We ran DFT (r2SCAN) on vacancy-assisted chromium migration in hafnium (Hf) [P63/mmc] (replacing hafnium, with a hafnium-site vacancy as its partner) and found that its local magnetic moment on Cr in the transition state is 3.75 Bohr magnetons, its defect relaxation volume in the saddle-point configuration is -11.3 Å3 and its shortest Cr–Hf separation in the transition-state geometry is 2.64 Å.